r2SCAN with spin–orbit coupling predicts that conduction-band electrons in Al<sub>3</sub>Sr<sub>3</sub>N<sub>5</sub> in P-1, #2 has a thermopower S with 1e+18 carriers/cm³ at 600 K of -449 uV/K, a thermopower S with 1e+19 carriers/cm³ at 600 K of -256 uV/K, a thermopower S with 1e+20 carriers/cm³ at 600 K of -99 uV/K and a thermopower S with 1e+21 carriers/cm³ at 600 K of -46 uV/K.

HSE06 with spin–orbit coupling gives holes in Ag2PtF6 in R-3 (remark: The holes are so heavy that they may hop rather than move in bands, which the calculation assumes) a thermopower S with 1e+18 carriers/cm³ at 600 K of 904 uV/K, a thermopower S with 1e+19 carriers/cm³ at 600 K of 706 uV/K, a thermopower S with 1e+20 carriers/cm³ at 600 K of 507 uV/K and a thermopower S with 1e+21 carriers/cm³ at 600 K of 309 uV/K.